r²SCAN gives an In atom (bonded to 5 O and 1 H; to 5 O without the defect; 2.00 Å from the defect) at an O vacancy holding one H (charge +1; as H on metal; the missing O was bonded to 3 In; nearest metals In at 2.2 Å, In at 2.5 Å, In at 2.6 Å, In at 2.8 Å and Ga at 3.0 Å) in amorphous indium-gallium oxide (3:1 In:Ga) (remark: such values missed their lab check, which had only other elements; a learned potential made the glass) a ¹¹⁵In NQCC (C_Q) of -183 MHz and an EFG tensor asymmetry of 0.17.
r²SCAN predicts that a Zn atom (bonded to 4 O; 3.13 Å from the defect) at an O vacancy (charge 0; the missing O was bonded to 5 Zn; nearest metals Zn at 1.9 Å, Zn at 2.0 Å, Zn at 2.1 Å, Zn at 2.4 Å and Zn at 2.6 Å) in amorphous gallium-zinc oxide (1:5 Ga:Zn) (remark: not checked against measurements; a learned potential made the glass; with the core hole its sign may differ) has an initial-state Zn 1s core-level binding energy shift relative to the Zn average in the defect-free film of 0.32 eV and a defect-induced initial-state shift in the Zn 1s binding energy of the same atom of 0.07 eV.
r2SCAN with semicore states predicts that an In atom (bonded to 6 O at 2.07 to 2.43 Å) in amorphous oxide with a metal composition of In:Ga:Zn = 2:3:1 (melt-quench model no. 6, without defects) (remark: such values missed their lab check, which had only other elements; a learned potential made the glass) has a ¹¹⁵In NQCC (C_Q) of -320 MHz.
HSE predicts that the Hf_Al–Ti_Al center in wurtzite AlN in P6_3mc (charge -1, spin 3/2, about C1 symmetry, nucleus: Al with 4 N at 1.82 to 1.91 Å, 3.12 Å from the atom with the most spin) (remark: the ground state is unsure) has a ²⁷Al CQ of -3.54 MHz, an asymmetry parameter of the electric-field-gradient (EFG) tensor of 0.34, a Voronoi spin population of the atom of 0.018 electrons, an integrated s spin density inside the atomic PAW sphere of 0.004 electrons, a p contribution to the site's PAW-sphere spin magnetisation of 0.004 electrons and a d-projected spin magnetization within the atom's PAW sphere of 0.003 electrons.
rev-vdW-DF2 predicts that a bilayer of GaSe-type Ga2SSe (Se-Ga-Ga-S from the bottom) on GaSe in AbbA CbbC stacking (anion positions in capital letters, lowest plane first, strained to remove the lattice mismatch) (remark: not checked against measurements; sensitive to the choice of valence shells) has an energy relative to AbbA BaaB stacking of -0.32 meV per unit cell and a perpendicular distance between facing atomic planes of neighbouring layers of 3.207 Å.
r2SCAN+rVV10 gives adsorbed BCl3 on 4H-SiC(000-1):H with every surface C site bearing one H (undissociated, 1.02 molecules/nm²) (remark: not checked against measurements) an E_slab+ads − E_slab − E_ads,free of -0.32 eV.
transition-state theory on PBEsol predicts that a lone Sn adatom on stepped Hf(0001) at the B step (triangular microfacet) (remark: the same calculation in r2SCAN+rVV10 missed its lab check on barriers; the prefactor is assumed, and may be tenfold off; only a scale, as the barrier is under 3 kT) has an interlayer mass-transport rate per path, exchange mechanism, downward, at 400 °C of 1.5e+11 s⁻¹.
r2SCAN+rVV10 gives lanthanum- and scandium-doped Pca2_1 ZrO2 with the two dopants on 6.25% and 6.25% of the cation sites respectively and 3.12% of the O sites vacant for charge compensation (mechanically free, single SQS configuration Zr28La2Sc2O62, uniform polarization flip, spacer layers turn polar and polar layers turn into spacers) (remark: not checked against measurements; a more distorted form of the stress-free polar phase is lower; includes an atom's hop to another site) a polarisation switching barrier of 21.7 meV per formula unit, an energy of the switched state relative to the initial state, with the dopant sites unchanged of -2.5 meV per formula unit and a Ps along c (ΔP/2) of 43.1 μC/cm².
r2SCAN with half a core hole gives an O atom (neighbours In at 2.09 Å (which has 5 O), In at 2.14 Å (6 O), In at 2.18 Å (6 O), In at 2.31 Å (6 O)) in amorphous oxide with a metal composition of In:Ga:Zn = 3:1:1 (defect-free, melt-quenched sample 7, broadened by 1 eV, energy scale aligned to the experimental peak of ZnO) (remark: not checked against measurements; a learned potential made the glass) an O K-edge XANES peak height (absolute cross section, peak 1 of 2) of 1.17 Mb and an O K-edge XAS intensity at the top of peak 2 of 2 (as a cross section) of 1.03 Mb.
r2SCAN ΔSCF on r2SCAN+rVV10 geometries gives a C atom (bonded to H and 2 C, and to 2 Mo of the surface; one of 2 alike) of intact adsorbed Ru(acac)3 on adsorbate-free Mo(110) (adsorbate coverage of 0.65 per nm²) (remark: its lab check passed, but had no case like this; partly dissociated, with a bond stretched by over 18%; at best metastable, as a reacted form is lower) an EB(C 1s) (EF = 0, calibrated to one experimental line) of 284.35 eV.
HSE06 on r2SCAN geometries predicts that crystalline AlAs (F-43m) containing 6.25 C_As impurities per hundred As sites (1.4×10²¹ cm⁻³) (neutral dopants in a periodic supercell, undoped r2SCAN lattice parameters, without SOC) (remark: not checked against measurements) has a Fermi level position below the VBM in a rigid-band model of the undoped host with the same number of holes of 0.238 eV and a N(EF) of the undoped host with rigid bands at the same hole concentration of 8.6e+21 per eV per cm³.
rev-vdW-DF2//r2SCAN+rVV10 gives the reaction 1/2 N2(g) → N(surface) on N-adsorbed Si(100) (θ = 10.2 N/nm², clean starting surface: p(2×2), buckled dimers) (lateral cell area of 1.18 nm²) (remark: r2SCAN+rVV10 missed its lab check on metals; a rebuilt layer, which a real surface needn't reach) an avg. reaction energy, zero to current coverage of -1.38 eV and an incremental reaction energy, averaged from 6.8 per nm² up to this coverage of -1.70 eV.
r2SCAN ΔSCF on r2SCAN+rVV10 geometries predicts that a C atom (bonded to 3 H and Al, and to Hf of the surface) of intact adsorbed AlMe3 on amorphous HfO2 surface at a coverage of 6.7 F atoms per nm² (adsorbate coverage of 0.84 per nm²) (remark: its lab check passed, but had no case like this; one small patch, and a learned potential made the glass; the surface is metastable, as it has a lower form) has a C 1s binding energy (referenced to the vacuum level of the adsorbate-free surface, calibrated to one measured line) of 289.17 eV.
RPBE//rev-vdW-DF2 predicts that the reaction Hf(HI)NI3* → HfNI3* + HI* on Hf/N-terminated HfN(100) (remark: freeing the products takes more than this barrier; only an estimate, as no saddle converged; a reactant or product has no intact minimum) has an activation energy from the adsorbed reactant of 0.08 eV.
r2SCAN ΔSCF on r2SCAN+rVV10 geometries gives a surface O atom (bonded to H and 2 Zn; donating an H bond to O; 0.2 Å above the adsorbate-free surface's top heavy atom) beside the adsorbed product of the step OH* + HCOOH → O2CH* + H2O on hydroxylated wurtzite ZnO(0001) (5.6 bridging OH/nm²) (adsorbate coverage of 0.92 per nm²) (remark: the slab has an unscreened polarization field; the product may have lower forms) a final-state term of ΔEB(O 1s) relative to the substrate peak of 1.02 eV.
HSE gives the N_O–V_Ga center in monoclinic Ga2O3 (CN(Ga site) = 4 O at 1.84 Å on average, CN(O site) = 3 Ga at 1.87 Å on average, total moment 2 μ_B in the 0 charge state and 1 μ_B in the -1 charge state) (remark: one charge is never the lowest (negative U); the host also self-traps holes; from an extrapolated curve; such barriers missed their lab check, and real ones can be far lower) a classical h⁺ capture barrier (CCD curve crossing, q_initial = -1) of 0.47 eV.
HSE predicts that interstitial O near the a-HfO2/a-InGaZnO4 interface (0.7 Å from interface 1 on the a-InGaZnO4 side, q = +1: 1 In + 1 O neighbours, q = -2: 1 Ga + 1 In + 1 Zn neighbours) (remark: one site in one model; one charge is only metastable; the glass itself may hold the carrier; the defect moves or rebonds away from this site; its depth differs with its charge; this method missed its lab check) has a Fermi level above the amorphous InGaZnO4 VBM at which charge states 0 and -1 have equal formation energy of 2.81 eV, an Ec − E(0/-1), amorphous InGaZnO4 of -0.18 eV, a Fermi level above the amorphous HfO2 VBM at which charge states 0 and -1 have equal formation energy of 2.54 eV and an Ec − E(0/-1), amorphous HfO2 of 3.01 eV.
PBEsol ΔSCF on r2SCAN+rVV10 geometries predicts that a Ga atom (in a molecule with no bond to the surface; bonded to 3 C) of intact adsorbed GaEt3 on Ru(0001) with 1 ML of H in fcc sites (adsorbate coverage of 0.99 per nm²) (remark: not checked against measurements; a charge-transfer final state, so the main line may lie higher) has a ΔBE(Ga 2p3/2) + Φ(adsorbate-free surface), relative to Ga coordinated to 3 C in gaseous GaEt3 of -1.58 eV.
HSE predicts that interstitial O near the a-ZrO2/a-SiO2 interface (amorphous ZrO2 layer, 0.8 Å away from interface 1, bonded to 2 oxygen when the charge is +2 and to 3 zirconium when it is -2) (remark: one site in one model; its depth differs with its charge) has a M_tot (spin) for charge state +2 of 0.00 Bohr magnetons, a shortest interatomic distance from the O atom to a bonded neighbor, O, charge state +2 of 1.408 Å and a net atomic charge on the O atom from IAO population analysis, charge state +2 of 0.00 e.
rev-vdW-DF2 + harmonic transition-state theory predicts that O out-diffusion at the Co/Si-terminated CoSi2(110) surface (O coverage 9.9 nm⁻² (8 per cell), least strongly bound atom, lowest-energy site at depth 2.15–4.3 Å → lowest-energy subsurface site at depth ≤ 2.15 Å, others stay on the surface) (remark: not checked against measurements) has a log10 of the rate coefficient in 1/s at 200 °C of 6.5, a log10 of the rate coefficient in 1/s at 300 °C of 7.7 and a log10 of the rate coefficient in 1/s at 400 °C of 8.4.
BEEF-vdW on rev-vdW-DF2 geometries predicts that an ordered monolayer of the thiol C12H10S (R-SH → RS* + ½ H2, R = biphenyl-4-yl) on bare Rh(111) (remark: not checked against measurements; a small difference, which magnifies errors) has a differential reaction energy per molecule from 3.22 to 4.02 molecules/nm² (negative = favorable) of -1.6 eV and a differential reaction energy per molecule from 4.02 to 4.60 molecules/nm² (negative = favorable) of -0.1 eV.
HSE06 ΔSCF on r2SCAN+rVV10 geometries predicts that an F atom (bonded to C; F-C 1.37 Å) of intact adsorbed hexafluorobutadiene on clean (100)-oriented MgO surface (adsorbate coverage of 0.71 per nm²) (remark: not checked against measurements; at best metastable, as a reacted form is lower) has an EB(F 1s) − EB(F 1s of gaseous C4F6, site bonded to C at 1.35 Å) of -2.84 eV.
r2SCAN+rVV10 gives an isolated W adatom on W(110) with in-surface Mo at a concentration of 1/4 ML (remark: this method missed its lab check on metal adatoms; the added element's arrangement is assumed) an E_ads (vs. isolated atom, negative = bound) of -6.869 eV.
ωB97M-V//r2SCAN+rVV10 gives InMe3 adsorbed on fluorinated anatase TiO2(001), with 4.7 terminal F per nm² (coverage 0.78 per nm², intact) (remark: not checked against measurements; the real surface's reconstruction is left out; a bond of the surface opens) an E_slab+ads − E_slab − E_ads,free of -1.08 eV.
r²SCAN gives an O atom (neighbours Zn at 1.95 Å (which has 4 O), Zn at 1.98 Å (3 O), Ga at 2.00 Å (4 O), Zn at 2.10 Å (4 O); 2.28 Å from the defect) at an O vacancy (charge 0; the missing O was bonded to 2 Ga and 2 Zn; nearest metals Ga at 1.5 Å, Zn at 1.5 Å, Ga at 1.9 Å, Zn at 2.9 Å and Ga at 3.5 Å) in amorphous gallium-zinc oxide (1:2 Ga:Zn) (remark: such values missed their lab check; a learned potential made the glass) a nuclear quadrupole coupling constant C_Q of ¹⁷O of -3.98 MHz and an EFG tensor asymmetry of 0.21.
rev-vdW-DF2 predicts that the reaction Ni(dmap)2* + H* → Ni(dmap)* + Hdmap* on Ni/Si-terminated NiSi(111) (Hdmap: 1-dimethylamino-2-propanol, dmap: 1-dimethylamino-2-propoxide) (remark: this method puts whole depositions too far uphill) has a reaction energy with each species adsorbed separately of 0.25 eV.
optB88-vdW//rev-vdW-DF2 gives the reaction Mo((CH3)3CN)2(N(CH3)2)2(g) + 2 NH3(g) → MoN(s) + 2 CH3C(CH2)CH3(g) + 4 HCN(g) + 8 H2(g) + 1/2 N2(g) (remark: this method missed its lab check, putting depositions too far uphill) an electronic energy change of the reaction, ΔE of 9.20 eV, a ΔG_rxn (200 °C, each gas at 1 bar) of -0.40 eV, a ΔG_rxn (300 °C, each gas at 1 bar) of -1.96 eV and a ΔG_rxn (400 °C, each gas at 1 bar) of -3.55 eV.
PBE0-D3(BJ)//ωB97X-D3(BJ) predicts that the gas-phase dissociative ionization e⁻ + Hf(NMe2)3(NSi2H6) → Hf(NMe2)2(NSi2H6)⁺ (rearranged) + NMe2 + 2 e⁻ (remark: not checked against measurements) has a 0 K thermochemical limit for the reaction of 8.98 eV.
r2SCAN+rVV10 predicts that the reaction C-C + HBr → C-Br + H-C of one molecule with one C-C bond in hydrogenated amorphous carbon (a-C:H) with 36% H (modelled as C96H54) (at one 1.58 Å bond picked for a low transition state, with the attacked C bonded to 1 H and 2 C, and the leaving C to 4 C at angles of 91°, 113° and 133° to the bond, with the molecule beside it, before it reacts) (remark: the glass is a bond-switching model) has a net Bader charge of the carbon atom under attack of 0.06 e, a Bader charge on the leaving C atom of -0.02 e, a QTAIM charge of the molecule's Br atom of -0.17 e and a QTAIM charge of the transferred H atom of 0.17 e.
r²SCAN gives a Ga atom (bonded to 5 O; 2.46 Å from the defect) at interstitial H (charge -1; as a hydroxyl; nearest metals Zn at 2.2 Å, Zn at 2.4 Å, Ga at 2.5 Å, Ga at 3.0 Å and Ga at 3.0 Å) in amorphous gallium-zinc oxide (1:1 Ga:Zn) (remark: such values missed their lab check; a learned potential made the glass; metals trap two of the electrons; includes a lasting rearrangement of the glass) a C_Q(⁷¹Ga) of 24.0 MHz and an EFG tensor asymmetry of 0.59.
harmonic transition-state theory on RPBE//rev-vdW-DF2 gives *HCHO → *CH2 + *O on CO*-precovered Ir(111), 7.8 CO* nm⁻² (simulation cell of 1.03 nm² in the surface plane) (remark: the layer rearranges into a higher form than its reference, and a lower one may exist; the reactant is unbound in this method, so this means little) a log₁₀ of the forward rate constant kf (s⁻¹) at 200 °C of 0.7, a log₁₀ of the forward rate constant kf (s⁻¹) at 300 °C of 2.8 and a log₁₀ of the forward rate constant kf (s⁻¹) at 400 °C of 4.3.
PBEsol on HSE06 geometries gives Fe on Ga's site next to Ge on Ga's site in wurtzite GaN in P63mc (charge +1, spin 5/2, about Cs symmetry, nucleus: Ga with 4 N at 1.94 to 1.95 Å, 3.18 Å from the atom with the most spin, mean of 2 alike) (remark: the sign means little, as η is near 1) a nuclear quadrupole coupling constant (NQCC) of gallium-69 of 4.05 MHz.